First-principles data

bare Mo(110), reaction MoO2Br2 → MoO2Br* + Br* at a full inhibitor layer of acetic acid (bound by AcOH → C2H3O* + O* + ½ H2; 3.9 per nm²), less one molecule per cell,, 1.54 nm² cell / rev-vdW-DF2//r²SCAN+rVV10 (remark: not checked against measurements; an unconfirmed saddle) / transition-state energy (relative to the separated reactants): -2.15 eV / activation barrier (from the adsorbed state): 0.49 eV
a-InGaZnO4 cooled at a rate of 270 × 10¹² K/s, Zn atom (bonded to 5 O; 3.85 Å from the defect) at an O vacancy (charge 0; the missing O was bonded to 2 In and 1 Zn; nearest metals Zn at 1.7 Å, In at 1.8 Å, In at 2.3 Å, Ga at 3.2 Å and Ga at 3.2 Å) / LAK on r²SCAN geometries (remark: such values missed their lab check; a learned potential made the glass) / quadrupole coupling C_Q of ⁶⁷Zn: 35.3 MHz
the reaction cyclo[C(CHCH3)CHCHCHCHCH]* → cyclo[C(CHCH2)CHCHCHCHCH]* + H* on Ru(0001) precovered with 2.0 CN per nm², 1.02 nm² cell / harmonic transition-state theory on r²SCAN+rVV10//rev-vdW-DF2 (remark: the same calculation in rev-vdW-DF2 missed its lab check on clean surfaces' barriers) / log10 of the forward rate constant in s⁻¹ (200 °C): 6.3 / log10 of the forward rate constant in s⁻¹ (300 °C): 7.4 / log10 of the forward rate constant in s⁻¹ (400 °C): 8.3 / log10 of the backward rate constant in s⁻¹ (300 °C, per site at unit coverages): 2.8
polar orthorhombic (Pca21) Hf0.5Zr0.5O2 with Mn on 6.25% of the cation sites and compensating vacancies on 3.12% of the O sites, cell relaxed to zero stress, single Hf15Zr15Mn2O62 SQS, all units switched together through Pbcm, oxygen penetrating the cation planes / r2SCAN (remark: the same calculation in r2SCAN+rVV10 missed its lab check; real films switch at far lower fields) / intrinsic coercive field from the path's steepest slope (forward): 16.8 MV/cm / intrinsic coercive field from the path's steepest slope (backward): 17.0 MV/cm
the gas-phase dissociative electron attachment e⁻ + CF3OO → CF3O⁻ + O, parent molecule: trifluoromethylperoxyl radical / CCSD(T)//ωB97X-D3(BJ) (remark: not checked against measurements) / thermochemical threshold energy at 0 K: -1.95 eV
SiOCH model surface of methylated a-SiO2 (2.8 Si-CH3/nm², 1.4 OH/nm²), Si3H8 adsorbed, supercell area of 1.45 nm² / r²SCAN+rVV10 (remark: one patch of a glass that a learned potential made; the slab may have a lower form) / shortest distance from the molecule's H to the surface's H: 1.96 Å
reaction Rh(EtCp)* + O* → Rh* + cyclo[C(CH2CH3)(O)CHCHCHCH]* on Rh(111) / harmonic transition-state theory on r²SCAN+rVV10//rev-vdW-DF2 (remark: the same calculation in rev-vdW-DF2 missed its lab check on barriers; the saddle is only one stage's, and another may be higher; a much lower path may exist; DFT didn't follow the whole path; the slab's lower magnetic state isn't used) / log10 of the forward rate constant in s⁻¹ (200 °C, per site at unit coverages): -7.9 / log10 of the forward rate constant in s⁻¹ (300 °C, per site at unit coverages): -4.5 / log10 of the forward rate constant in s⁻¹ (400 °C, per site at unit coverages): -2.0 / log10 of the backward rate constant in s⁻¹ (300 °C, per site at unit coverages): 7.6
w-GaN:Gd with Gd at 8.33% of cation sites, +2% biaxially strained (0001) film, disorder represented by a single Ga44Gd4N48 SQS, concerted polarization flip through the flat-layered hexagonal structure / HSE06 on r²SCAN+rVV10 geometries (remark: not checked against measurements) / switching barrier: 429.4 meV per formula unit
a-HfO2 (6.7 OH/nm²), reaction O-H* + Hf(NMe2)4 → O-Hf(NMe2)3* + HNMe2 (Hf(NMe2)4 = tetrakis(dimethylamido)hafnium) at a full inhibitor layer of methanesulfonic acid (bound by MeSO3H + OH* → CH3SO3* + H2O; 4.2 per nm²), less one molecule per cell,, supercell area of 1.19 nm² / r²SCAN+rVV10 (remark: an unconfirmed saddle; one patch of a glass that a learned potential made; the reference layer relaxed to a lower form) / reacting H-N distance at the transition state: 1.02 Å / reacting Hf-O distance at the transition state: 3.00 Å / reacting O-H distance at the transition state: 2.43 Å / reacting Hf-N distance at the transition state: 2.44 Å
gas-phase dissociative ionization e⁻ + NtBu → tBu + N⁺ + 2 e⁻, parent molecule: tert-butylnitrene / PBE0-D3(BJ)//ωB97X-D3(BJ) (remark: not checked against measurements) / thermochemical threshold energy at 0 K: 17.80 eV
reaction CoF2(g) + e⁻ → CoF⁺(g) + F(g) + 2e⁻ / r²SCAN-D4//ωB97X-D3(BJ) (remark: not checked against measurements) / thermochemical threshold energy at 0 K: 14.11 eV
amorphous In-Ga-Zn oxide (In:Ga:Zn = 2:1:1), Ga atom (bonded to 5 O; 3.83 Å from the defect) at an O vacancy holding two H (charge 0; as two H on metals; the missing O was bonded to 1 In, 1 Ga and 2 Zn; nearest metals In at 1.9 Å, Ga at 2.0 Å, Zn at 2.1 Å, Zn at 2.2 Å and Zn at 3.6 Å) / r2SCAN (remark: not checked against measurements; a learned potential made the glass; with the core hole its sign may differ) / initial-state Ga 1s binding-energy shift (relative to its element's mean in the defect-free film): -0.04 eV / initial-state Ga 1s binding-energy shift (relative to the same atom without the defect): 0.04 eV
Si–O bond cleavage in Si(OSiH3)2(OCH3)-OSiH3 (a cluster model of SiO2) by HF together with H3O⁺ in aqueous solution, associative mechanism, not the lowest pathway located, 3 additional explicit waters, preformed etchant complex at 1 mol/L / ωB97M-V/C-PCM//B3LYP-D4 (remark: this method missed its lab check) / Gibbs energy barrier at 25 °C (largest rise from the reactants or any minimum reached first): 61.5 kJ/mol
tetragonal P42/nmc Hf0.5Zr0.5O2 with Ce substituting 12.5% of the cations, coherent with the (111) plane of the polar phase at +2% biaxial strain, in its own most stable orientation, one SQS supercell (Hf14Zr14Ce4O64) / r²SCAN+rVV10 (remark: not checked against measurements; the tetragonal cell is distorted, and is tetragonal only on average) / shortest edge of the pseudocubic cell: 5.139 Å / middle edge of the pseudocubic cell: 5.157 Å / longest edge of the pseudocubic cell: 5.259 Å
reaction AlI2* + CuCl* → AlClI2* + Cu* on the Al-terminated θ-CuAl2(001) surface / harmonic transition-state theory on optB88-vdW//rev-vdW-DF2 (remark: the same calculation in rev-vdW-DF2 missed its lab check on barriers; the surface itself rearranges) / log10 of the backward rate constant in s⁻¹ (300 °C, per site at unit coverages): 10.4
Ti on Mo's site beside a vacancy of Se in free-standing monolayer 2H-MoSe2 / rev-vdW-DF2 (remark: a lower bound, as the guest's own compounds aren't counted; not checked against measurements) / formation energy when neutral (Mo-rich, with Ti from hcp Ti): 1.20 eV / formation energy when neutral (Se-rich, with Ti from hcp Ti): 0.28 eV